trigonal ordered AlSe0.25S0.75 [P-3m1], P-3m1 ordered phase, 17% dissimilar pairs
functional: PBE+D3(BJ)
crystallographic density D_x: 2.651 g/cc
nearest-neighbor distance averaged over all atoms: 2.348 Å
lattice parameter a: 3.592 Å
lattice parameter c: 31.73 Å

trigonal ordered In0.5Ga0.25Al0.25N [P3m1], P3m1 ordered phase, 30% dissimilar pairs
functional: GGA-PBEsol
crystallographic density D_x: 6.035 g/cc
nearest-neighbor distance averaged over all atoms: 1.983 Å
lattice parameter a: 3.333 Å
lattice parameter c: 21.88 Å

orthorhombic GaY2BN4 [Pmm2]
functional: rev-vdW-DF2
crystallographic density D_x: 4.988 g/cc
nearest-neighbor distance averaged over all atoms: 1.833 Å
lattice parameter a: 3.315 Å
cell length b: 4.919 Å
lattice parameter c: 6.419 Å
average distance from the Y site to its 3 nearest neighbors: 2.217 Å

Bi2CrO6 [I-42m]
functional: GGA-PBE
crystallographic density D_x: 6.817 g/cc
nearest-neighbor distance averaged over all atoms: 1.986 Å
lattice parameter a: 4.229 Å
lattice parameter c: 15.41 Å
average distance from the Bi site to its 6 nearest neighbors: 2.400 Å

Mo2SSe2Te [P3m1], P3m1 order with 27% unlike pairs
functional: r2SCAN+D3(BJ)
crystallographic density D_x: 6.745 g/cc
nearest-neighbor distance averaged over all atoms: 2.523 Å
lattice parameter a: 3.323 Å
lattice parameter c: 26.23 Å

trigonal Mg3Se2Te [P3m1]
functional: GGA-PBEsol
crystallographic density D_x: 3.493 g/cc
nearest-neighbor distance averaged over all atoms: 2.604 Å
lattice parameter a: 4.332 Å
lattice parameter c: 20.98 Å
average distance from the Mg site to its 4 nearest neighbors: 2.646 Å

orthorhombic TaHg2 [Cmmm]
functional: GGA-PBEsol
crystallographic density D_x: 16.63 g/cc
nearest-neighbor distance averaged over all atoms: 2.878 Å
lattice parameter a: 3.861 Å
cell length b: 13.31 Å
lattice parameter c: 4.522 Å
average distance from the Hg site to its 12 nearest neighbors: 3.037 Å

HfZr2VO8 [P-4m2]
functional: GGA-PBEsol
crystallographic density D_x: 7.098 g/cc
nearest-neighbor distance averaged over all atoms: 2.028 Å
lattice parameter a: 3.517 Å
lattice parameter c: 10.21 Å
average distance from the V site to its 4 nearest neighbors: 1.981 Å